DFT results

r2SCAN meta-GGA run on Y2Zn3 (Immm) finished: EFG V_zz (Y) = 2.68 ×10²¹ V/m², asymmetry parameter of the electric field gradient at Y = 0.55